## Zn-Si co-doped wurtzite AlN with 16.7% Zn and 16.7% Si on the cation sites, (0001) film, in-plane biaxial strain -3%, a single quasi-random Al$_{32}$Zn$_{8}$Si$_{8}$N$_{48}$ configuration
r2SCAN+rVV10 results
Q$_{Bader}$(Al), mean: 2.50 e
Q$_{Bader}$(Zn), mean: 1.10 e
Q$_{Bader}$(Si), mean: 3.17 e
Q$_{Bader}$(N), mean: -2.38 e

## 4H-silicon carbide, B$_{\mathrm{C}}$-O$_{\mathrm{C}}$ pair, 4H polytype, charge -1, on the C site with 4 Si at 1.89 Å, atom: B with 4 Si at 1.92 to 1.99 Å, part of the defect
r2SCAN ΔSCF results
remark: such values missed their lab check, which had only other elements
B 1s BE shift referenced to the boron-on-silicon defect with charge -1: -3.56 eV
initial-state B 1s binding-energy shift with respect to the B_Si defect with charge -1: -3.26 eV
core-hole screening contribution to the B 1s binding-energy shift with respect to substitutional B_Si with charge -1: -0.30 eV

## Al (Fm-3m), Au on Al's site at the coherent twin boundary on (111)
r2SCAN (VASP) results
remark: this method missed its lab check
Δγ per 1% of sites (dilute random solution estimate): 1.7 mJ/m²

## gaseous BH(CO), name: carbonylhydridoboron
B2GP-PLYP-D3(BJ)//ωB97X-D3(BJ) results
remark: the singlet is spin-contaminated, so the true gap is probably about twice this
singlet energy relative to the triplet (without ZPE): 0.24 eV

## a free-standing (001) film of 8 cation layers cut from polar orthorhombic (Pca21) HfO2, polar axis c, with 2 H2O taken up on each face per 26 Å² cell, faces named by its polarization as cut
r2SCAN+rVV10 results
remark: not checked against measurements; the film left that phase as it relaxed, and what it became depends on the search
mean cation–anion bond length in cation layer 1 (numbered from the positively polarized face): 2.116 angstrom
mean cation–anion bond length in cation layer 2 (numbered from the positively polarized face): 2.111 angstrom
mean cation–anion bond length in cation layer 3 (numbered from the positively polarized face): 2.110 angstrom
mean cation–anion bond length in cation layer 4 (numbered from the positively polarized face): 2.109 angstrom
mean cation–anion bond length in cation layer 5 (numbered from the positively polarized face): 2.109 angstrom
mean cation–anion bond length in cation layer 6 (numbered from the positively polarized face): 2.109 angstrom

## second transition state for cleavage of the Si–O bond in the SiO$_{2}$ cluster model Si(OSiH$_{3}$)(OH)F-OSiH$_{3}$ by HF$_{2}$⁻ in water, 3 further explicit waters, etchant at 1 mol/L, associative path; at this point: Si-O breaks and H transfer
B3LYP-D4/C-PCM results
distance between the central Si and the leaving O: 2.305 angstrom
imaginary-mode frequency ν$_{i}$ (magnitude): 147 1/cm

## zinc blende AlN with In on 4.17% of the cation sites, stress-free, one quasi-random Al46In2N48 cell
LDA results
remark: not checked against measurements
a-axis lattice constant: 4.366 angstrom

## Li2PdGa (F-43m)
RPBE + Boltzmann transport results
remark: the same calculation in r2SCAN missed its lab check
ρ$_{ph}$(295 K): 9.71 μΩ cm
ρ$_{ph}$(373 K): 12.5 μΩ cm
ρ$_{ph}$(673 K): 23.1 μΩ cm

## dissociative electron attachment to gas-phase SF$_{3}$Cl yielding SF$_{3}$⁻ + Cl
ωB97M-V//ωB97X-D3(BJ) results
remark: not checked against measurements
minimum energy thermochemically required for the reaction at 0 K: -0.54 eV

## Ge(100)-(2×1), with one H on each dimer atom, etch step (*Ge)2(*GeH)GeH + H2O(g) + NH3(g) → (*Ge)2(*GeH)Ge(OH) + H2(g) + NH3(g) (H2O replacing H, with NH3 as the proton's relay), 1.28 nm² cell
transition-state theory on HSE06-D3(BJ)//r2SCAN+rVV10 results
remark: r2SCAN+rVV10 missed its lab check on barriers
base-10 logarithm of the first-order rate constant in s⁻¹ for reaction of the adsorbed reactant at 25 °C: -13.9
base-10 logarithm of the first-order rate constant in s⁻¹ for reaction of the adsorbed reactant at 250 °C: -3.5
base-10 logarithm of the first-order rate constant in s⁻¹ for reaction of the adsorbed reactant at 600 °C: 2.0

## decomposition of adsorbed Mo(HBr)(NH$_{2}$) to adsorbed Mo(NH$_{2}$) and HBr over the Mo/N-terminated (001) surface of β-Mo$_{2}$N
optB88-vdW//rev-vdW-DF2 results
remark: the same calculation in rev-vdW-DF2 missed its lab check
forward barrier E$_{a}$,fwd, referenced to the adsorbed reactant: 0.49 eV

## aqueous equilibrium [Zr(H2O)8]⁴⁺ + Cl⁻ ⇌ [ZrCl(H2O)7]³⁺ + H2O
ωB97M-V/SMD//B3LYP-D4 with 12 explicit outer waters plus a DLPNO-CCSD(T) correction found without them results
remark: the same calculation in ωB97M-V/SMD missed its lab check; the method's mean absolute error on like measurements is 2.3 log units
log10 of the stability constant at 25 °C: 3.9